Calculations on the (001) surface of TiTa2W8 (C2/m) (13.7 Å film) with r²SCAN yield an average nearest-neighbor distance of 2.686 Å, a geometric slab thickness excluding atomic radii of 12.66 Å and a shortest interatomic distance d_min of 2.553 Å.

Calculations on the (110) facet of Au8V (I4/mmm) (film thickness 12.3 Å) with r²SCAN (remark: not the ground state) yield an average nearest-neighbor distance of 2.829 Å, a geometric slab thickness excluding atomic radii of 10.35 Å and a shortest interatomic distance d_min of 2.800 Å.